Simulation summary

- orthorhombic B2IrMo2 (space group Pnnm), r2SCAN structure, axes c < a < b: LAK + Boltzmann transport with a constant relaxation time (remark: the same calculation in r2SCAN missed its lab check on Hall coefficients for a constant mean free path; the mean Hall coefficient's sign depends on the scattering that is assumed) low-field ordinary Hall constant at 295 K for a field applied along the a direction (positive if hole-like) -2.81 ×10⁻¹⁰ m³/C, ordinary R_H (B ∥ b, B → 0, 295 K) -5.61 ×10⁻¹⁰ m³/C, initial slope dρ_H/dB of the ordinary Hall resistivity at 295 K for B ∥ c (negative if electron-like) 2.86 ×10⁻¹⁰ m³/C, 295 K ordinary Hall coeff. (low field, avg. over directions, − for electrons, + for holes) -1.85 ×10⁻¹⁰ m³/C
- hexagonal B2Ni7Y3 (space group P63/mmc), r2SCAN structure: LAK + Boltzmann transport with a constant mean free path (remark: the same calculation in r2SCAN missed its lab check) low-field ordinary Hall constant at 295 K for a field applied along the a direction (positive if hole-like) -4.32 ×10⁻¹⁰ m³/C, initial slope dρ_H/dB of the ordinary Hall resistivity at 295 K for B ∥ c (negative if electron-like) -4.96 ×10⁻¹⁰ m³/C, 295 K ordinary Hall coeff. (low field, avg. over directions, − for electrons, + for holes) -4.53 ×10⁻¹⁰ m³/C